{"formula": "lithium aluminide (LiAl)", "sg": "Fd-3m", "case": "Li-site vacancy (VLi)", "xc": "RPBE + defect scattering theory", "remark": "not checked against measurements; may not be converged with the cell's size", "residual resistivity per atomic percent in the dilute limit [μΩ cm per at.%]": 2.59}
{"formula": "gaseous GeH3(NHtBu)⁺", "case": "doublet, cation of: (tert-butylamino)germane", "xc": "ωB97X-D3(BJ)", "Hirshfeld atomic charge of Ge [e]": 0.47, "Hirshfeld charge on each terminal H atom bonded to the central Ge [e]": -0.01, "Hirshfeld charge on the tert-butylamido ligand [e]": 0.56, "Hirshfeld spin population ρ_spin(Ge)": 0.03, "Hirshfeld spin population on each terminal H atom bonded to the central Ge": 0, "Hirshfeld spin population on the tert-butylamido ligand": 0.93}
{"formula": "amorphous In-Ga-Zn oxide (In:Ga:Zn = 1:3:2)", "case": "O atom (neighbours Ga at 1.89 Å (which has 3 O), Zn at 1.98 Å (4 O), Zn at 2.06 Å (5 O), Zn at 2.08 Å (5 O); 2.72 Å from the defect) at an O vacancy (charge 0; the missing O was bonded to 3 Ga; nearest metals Ga at 1.4 Å, Ga at 1.6 Å, Ga at 3.3 Å, Zn at 3.3 Å and Zn at 3.3 Å)", "xc": "LAK ΔSCF on r2SCAN geometries", "remark": "not checked against measurements; a learned potential made the glass", "O 1s core-level shift (CLS) from the mean O binding energy in the pristine film [eV]": -0.49}
{"formula": "free pair of neutral selenium and osmium atoms", "case": "pair energy minus the sum of the isolated-atom energies, lowest state found", "xc": "scalar-relativistic ωB97M-V", "remark": "not checked against measurements; lacks spin-orbit coupling, which matters here", "interatomic potential energy U(r) at r = 1.8 Å [eV]": 0.380, "interatomic potential energy U(r) at r = 2 Å [eV]": -2.688}
{"formula": "free pair of neutral lithium and germanium atoms", "case": "lowest state identified, negative values mean the germanium end is negative", "xc": "scalar-relativistic r2SCAN", "μ(R = 1.3 Å) [D]": -1.83, "μ(R = 1.4 Å) [D]": -1.97, "μ(R = 1.5 Å) [D]": -3.42, "μ(R = 1.6 Å) [D]": -3.77, "μ(R = 1.8 Å) [D]": -4.31, "μ(R = 2 Å) [D]": -4.82}
{"formula": "tetragonal barium titanate", "sg": "P4mm", "case": "Y atom occupying a Ba lattice site (YBa)", "xc": "DD-RSH-CAM", "remark": "the perfect host is probably unstable at 0 K", "nearest-neighbour distance dNN of Y (neighbour: O), charge +1 [Å]": 2.25, "off-center displacement of Y (charge state +1) [Å]": 0.58, "nearest-neighbour distance dNN of Y (neighbour: O), charge 0 [Å]": 2.24, "off-center displacement of Y (charge state 0) [Å]": 0.59}
{"formula": "CH2CO* dissociation to CHCO* + H* at the (110) surface of tungsten", "xc": "optB88-vdW//rev-vdW-DF2", "remark": "the same calculation in rev-vdW-DF2 missed its lab check", "energy barrier for the surface reaction from the adsorbed initial state [eV]": 0.62, "TS energy vs. gas-phase reactant [eV]": -2.31}
{"formula": "electron-induced dipolar dissociation of gaseous SeH(NCO) into SeH⁺ and NCO⁻", "xc": "CCSD(T)//ωB97X-D3(BJ)", "remark": "not checked against measurements", "thermochemical onset at 0 K [eV]": 8.65}